Calculated properties

AM05 gives Hf6N2O [P-31m] (at 7.5 GPa) an electronic density of states near the Fermi level (within about 0.2 eV) of 0.653 states/eV per atom. DFT (r2SCAN) gives L12 Pt3In (under uniaxial strain of +2.4% in the [001] direction) an electronic density of states near the Fermi level (within about 0.2 eV) of 0.741 states/eV per atom, an avg. Fermi velocity vF of 4.033 10⁵ m/s, an E(ε) − E(0) of 4.729 meV/atom and a uniaxial stress (tension positive) of 3.796 GPa. AM05 gives LiInS2 [P3m1, No. 156] a directional harmonic mean hole mass ⟨1/mh*⟩⁻¹ of 0.653 mₑ, a Voigt–Reuss–Hill shear modulus of 13.52 GPa, an aggregate Young's modulus Y (VRH) of 36.95 GPa, an elastic tensor component C11 of 91.94 GPa and an elastic tensor component C12 of 37.22 GPa. SOGGA gives La2Au [P-3m1, No. 164] a ρλ product along [001] of 15.08 10⁻¹⁶ Ω m². DFT-PBEsol predicts that RbLiCdO2 [C2/m, No. 12] has a formation energy from the elements of -1.36 eV per atom. DFT-PBEsol predicts that Cu2ZnBr4 [P-42m, No. 111] (remark: doubtful) has a static relative permittivity of 7.1. DFT-PBEsol gives MoCu3 [P63/mmc] an electronic density of states near the Fermi level (within about 0.2 eV) of 0.778 states/eV per atom. DFT (r2SCAN) predicts that SrCa2P2 [P-3m1, No. 164] has a directional harmonic mean hole mass ⟨1/mh*⟩⁻¹ of 0.780 mₑ.